At the r2SCAN+D3(BJ) level, δ-GaSe (P63mc) shows an electron band mass of 0.14 m_e. Measurements on GaSe (phase not stated) find an electron mass of 0.5 m_e (in the basal plane).
According to AM05, CsRbCd2Br6 (Fm-3m) has an electron band mass of 0.13 m_e.
At the GFN1-xTB (tight binding) level, a sheet of zirconium(IV) sulfide shows an electron band mass of 1.35 m_e.
According to revPBE+D3(BJ), LiAgS (I4/mmm, No. 139) has an electron band mass of 0.37 m_e.
According to PBE+D3, GaTeCl (Pnnm, No. 58) has an electron band mass of 0.49 m_e.
According to rev-vdW-DF2, a sheet of antimony sulfide (R-3m, No. 166) (layer count 2) has an electron band mass of 0.15 m_e.
According to DFT (PBEsol), SnHf2SiO8 (P-1, No. 2) has an electron band mass of 0.45 m_e.
At the PBE+D3(BJ) level, a sheet of Sn2Ge2Se3S5 shows an electron band mass of 0.37 m_e.
At the DFT (PBE) level, HfZrSiN4 (I2_12_12_1, No. 24) shows an electron band mass of 0.57 m_e.
At the DFT (PBE) level, SnGeCSiO8 (Imm2, No. 44) shows an electron band mass of 0.38 m_e.
According to PBE+D3(BJ), Bi4SeS5 (Pm, No. 6) has an electron band mass of 0.18 m_e.
According to r2SCAN+D3(BJ), a sheet of β-gallium(II) sulfide (layer count 3) has an electron band mass of 0.52 m_e.
At the DFT (PBEsol) level, Sc3Al2N5 (Immm, No. 71) (remark: doubtful) shows an electron band mass of 0.35 m_e.
According to r2SCAN+D3(BJ), In2TeSe (P6_3mc, No. 186) has an electron band mass of 0.10 m_e.
At the PBE+D3(BJ) level, Sn3ZnO4 (Pmm2, No. 25) shows an electron band mass of 0.48 m_e.
According to DFT (PBE), a sheet of Bi4Te3S3 has an electron band mass of 0.13 m_e.
At the mBJ level, YInSc4Al4N10 (P-1, No. 2) shows an electron band mass of 0.56 m_e.
According to DFT (PBE), Mg2Zn2Si4P3N5 (P1, No. 1) has an electron band mass of 0.61 m_e.
At the PW91 level, Na2Zn3Te4 (P-43m, No. 215) shows an electron band mass of 0.10 m_e.
At the DFT (PBEsol) level, Al4In2As5P (Cm, No. 8) shows an electron band mass of 0.07 m_e.
According to optB88-vdW, In4GaAlP6 (Pm, No. 6) has an electron band mass of 0.08 m_e.
According to r2SCAN meta-GGA, Zn7Hg2S3Te6 (Cm, No. 8) has an electron band mass of 0.11 m_e.
At the revPBE level, Cs2MnH5F (I4mm) shows an electron band mass of 3.33 m_e.
According to optB88-vdW, HfZrBr4Cl4 (P2) (remark: doubtful) has an electron band mass of 5.24 m_e.
At the optB88-vdW level, GaScAl2N4 (Pm, No. 6) shows an electron band mass of 0.28 m_e.
According to DFT (PBEsol), BaTeO4 (I41/a) has an electron band mass of 0.48 m_e.
At the GLLB-SC level, SnPtS2Se2 (P2/m, No. 10) shows an electron band mass of 0.65 m_e.
At the DFT (PBEsol) level, Ge2SnN4 (Pm, No. 6) shows an electron band mass of 0.19 m_e.
According to DFT-LDA, Cs3KPb2O6 (Pm, No. 6) has an electron band mass of 0.43 m_e.
According to DFT (PBEsol), In5Ga2AlP8 (Pm, No. 6) has an electron band mass of 0.09 m_e.
According to r2SCAN meta-GGA, Mg3ZnTeSe3 (Imma) has an electron band mass of 0.65 m_e.
According to r2SCAN meta-GGA, InGa2P2As (Cm, No. 8) has an electron band mass of 0.08 m_e.